tetragonal Ba3GaO5 (I4/mcm, #140) was studied in rev-vdW-DF2, where its electronic density of states near the Fermi level (within about 0.4 eV) equals 1.071 states/eV per atom. orthorhombic Hf4GaAlN2 (Amm2, #38) was studied in r2SCAN, where its lattice constant a equals 14.02 Å, its lattice parameter b equals 3.187 Å, its unit-cell parameter c equals 5.518 Å, its density equals 11.30 g cm⁻³, its mean nearest-neighbour distance equals 2.397 Å and its average distance between Ga and its 12 nearest neighbours equals 3.025 Å. Within r2SCAN+rVV10, a neutral gallium vacancy in hexagonal VNi2Ga (P63/mmc, #194) (supercell of 32 atoms) is found to have an electronic density of states near the Fermi level (within about 0.4 eV) of 0.765 states/eV per atom. Within r2SCAN, a neutral interstitial oxygen atom in cubic Mg7Au (Fm-3m, #225) (supercell of 64 atoms) (remark: doubtful) is found to have an electronic density of states near the Fermi level (within about 0.4 eV) of 0.424 states/eV per atom. Al7P4As3 (Cm) was studied in r2SCAN, where its calculated largest gap near E_F equals 1.774 eV and its calculated HOMO-LUMO energy gap ΔE_HL equals 1.774 eV. Within SG4, a scandium substitutional on niobium in tetragonal MgNbPd6 (P4/mmm, #123) (substituted fraction x = 1/4) (remark: doubtful: it includes the strain energy of another functional's geometry) is found to have a substitution energy of -1.00 eV. Within PBEsol, V2Mn3Ru3 (R3m) is found to have an electronic density of states near the Fermi level (within about 0.4 eV) of 0.870 states/eV per atom, a near-E_F spin polarization of 52.76 % and a maximum site-projected spin moment of 2.988 Bohr magnetons. Within MACE-MPA-0 (machine-learned potential), tetragonal Sn2ZrTiO6 (I4mm, #107) (remark: doubtful: it relaxed to a cell whose proportions differ from the given one's by over 8%) is found to have an E_form of -2.49 eV per atom. tetragonal PbHg3Se4 (I-42m, #121) was studied in MACE-MPA-0 (machine-learned potential), where its highest Γ-point phonon frequency of the simulation cell equals 134.4 cm-1. The (11-20) surface plane of rhombohedral Ag4Al3 (R-3m, #166) (slab thickness = 5.8 Å) was studied in PBEsol, where its γ_surf equals 1.12 J/m². Within PBEsol, the (11-20) surface plane of rhombohedral PtFeO2 (R-3m, #166) (slab thickness = 6.9 Å) is found to have a calculated band gap of 0.00 eV. Within LDA, the (0 1 0) surface plane of monoclinic Mg2GaGe (P21/m, #11) (slab thickness = 7.9 Å) is found to have a calculated band gap of 0.00 eV.